DFT results

NiAl (space group Pm-3m) (in hydrostatic tension) was studied in r2SCAN meta-GGA, where its triaxial modulus 3B (three times the bulk modulus) equals 533 GPa.

cubic W (space group Im-3m) (equitriaxial tensile stress state) was studied in r2SCAN meta-GGA, where its triaxial modulus 3B (three times the bulk modulus) equals 970 GPa.

Within r2SCAN meta-GGA, LiTaO3 (space group R3c) (LiNbO3-type structure, in hydrostatic tension) is found to have a triaxial modulus 3B (three times the bulk modulus) of 416 GPa.